| Compound | Symmetry | Method | Bulk modulus [GPa] | measured |
|---|---|---|---|---|
| Ti2NiSi2 | P4/mbm | PET-OMat-S (machine-learned potential) | 152 | - |
| V2GeSi3 | Amm2 | GGA-PBEsol | 175 | - |
| W3SSe5 | P3m1 | rVV10 | 48 | - |
| MgHgS2 | C2/m | MACE-MPA-0 (machine-learned potential) | 34 | - |
| CdZr5 | Cmmm | GGA-PBEsol | 99 | - |
| AlIn3As3Sb | Pmm2 | HSE06 hybrid DFT | 57 | - |
| Mo3TiC2N2 | P-3m1 | GGA-PBEsol | 343 | - |
| SrBa4Te5 | I4/mmm | PET-OMat-S (machine-learned potential) | 28 | - |
| ZrBe5 | P6/mmm | PET-OMAD-S (machine-learned potential) | 113 | - |
| titanium dioxide(B) | C2/m | PET-OMAD-S (machine-learned potential) | 185 | TiO2 (tetragonal): bulk modulus 215 GPa (single crystal, adiabatic, ultrasonic) |
| CdPbTe2 | R-3m | DFT-LDA | 55 | - |
| CdB2SiO6 | R-3 | SevenNet-0 (machine-learned potential) | 141 | - |
| Al3GaInSb5 | Imm2 | PET-OMAD-S (machine-learned potential) | 48 | - |
| PtZrY | P4/nmm | PET-OMat-S (machine-learned potential) | 84 | - |
| Al2CuSc | P4/mmm | GGA-PBEsol | 98 | - |
| PtZr3 | Pm-3n | HSE03 | 139 | - |